Task: estimate the r²SCAN with HSE06 band edges result for the point defect Ti_i in strontium titanate in No. 74 (remark: further charges may be stable; By its imaginary polar vibration the perfect crystal would distort at 0 K, and these numbers are for the undistorted form).
Answer: PL band width W(300 K) for hole capture by the +3 state 0.53 eV

Q: What does r²SCAN with HSE06 band edges give for the point defect Sb_Te in β-tellurium trioxide (remark: further charges may be stable)?
A: The PL band width W(300 K) for electron capture by the 0 state is 0.63 eV.

Task: estimate the r²SCAN with HSE06 band edges result for the point defect Ce_Zr in magnesium zirconium nitride Mg4ZrN4 in No. 2.
Answer: PL band width W(300 K) for electron capture by the +1 state 0.44 eV

Q: What does r²SCAN with HSE06 band edges give for the point defect Fe_Ga in wurtzite gallium nitride in No. 186?
A: The PL band width W(300 K) for electron capture by the +1 state is 0.44 eV.

Task: estimate the r²SCAN with HSE06 band edges result for the point defect S_F in zirconium tetrafluoride in No. 14 (site 4e at 0.14 0.66 0.52) (remark: further charges may be stable).
Answer: PL band width W(300 K) for hole capture by the -1 state 0.71 eV

Task: estimate the r²SCAN+rVV10 with HSE06 band edges result for the point defect Br_Se in CuPSe5Ti in No. 2 (site 2i at 0.06 0.23 0.53).
Answer: PL band width W(300 K) for electron capture by the +1 state 0.25 eV

Task: estimate the r²SCAN with HSE06 band edges result for the point defect Nb_Sn in barium tin niobium oxide Ba6SnNb4O18 in No. 166 (remark: further charges may be stable).
Answer: PL band width W(300 K) for hole capture by the 0 state 0.53 eV

Task: estimate the r²SCAN with HSE06 band edges result for the point defect Na_K in KNaNdO5Ta in No. 129.
Answer: PL band width W(300 K) for electron capture by the +1 state 0.80 eV

Task: estimate the r²SCAN with HSE06 band edges result for the point defect Cl_Se in B4Ba2Se13 in No. 14 (site 4e at 0.46 0.23 0.94).
Answer: PL band width W(300 K) for electron capture by the 0 state 0.50 eV

Task: estimate the r²SCAN+rVV10 with HSE06 band edges result for N on Se's site in GaSe in P-6m2 (site 2i at 2/3 1/3 0.15).
Answer: PL band width W(300 K) for electron capture by the 0 state 0.23 eV

Q: What does r²SCAN with HSE06 band edges give for the point defect Mg_Si in sinoite (disilicon dinitride oxide)?
A: The PL band width W(300 K) for electron capture by the -1 state is 0.76 eV.

Task: estimate the r²SCAN+rVV10 with HSE06 band edges result for the point defect F_Se in ordered Cd0.5Zn0.5Se in No. 115.
Answer: PL band width W(300 K) for hole capture by the -1 state 0.40 eV